Compound & Space group & Case & Theory & Average bismuth 4f7/2 XPS binding energy (initial-state estimate) [eV] & Span of 4f7/2 core-level energies over all bismuth sites without final-state effects [eV] \\
\hline
WBi17Y6O36 & P1, No. 1 & element: Bi & r2SCAN, initial state alone & 157.31 & 1.37 \\